First-principles data

When monoclinic P21/c ZrO2 doped with 6.25% Ce on the cation sites (in-plane cell vectors of the polar phase's (111) plane scaled by +2% biaxial strain, own orientation of lowest energy, one special quasi-random Zr30Ce2O64 cell) is calculated with r2SCAN+rVV10, the effective coordination number of cerium is 6.6, the mean bond distance of Ce to its bonded neighbours is 2.254 Å, the effective coordination number of zirconium is 6.7, the mean bond distance of Zr to its bonded neighbours is 2.144 Å, the effective coordination number of oxygen is 3.4 and the mean bond distance of O to its bonded neighbours is 2.146 Å.
When monoclinic P21/c HfO2 doped with 6.25% Ce on the cation sites (in-plane cell vectors of the polar phase's (111) plane scaled by -1% biaxial strain, own orientation of lowest energy, one special quasi-random Hf30Ce2O64 cell) is calculated with r2SCAN+rVV10 (remark: the monoclinic phase is strongly distorted), the effective coordination number of cerium is 6.4, the mean bond distance of Ce to its bonded neighbours is 2.250 Å, the effective coordination number of hafnium is 6.3, the mean bond distance of Hf to its bonded neighbours is 2.114 Å, the effective coordination number of oxygen is 3.2 and the mean bond distance of O to its bonded neighbours is 2.123 Å.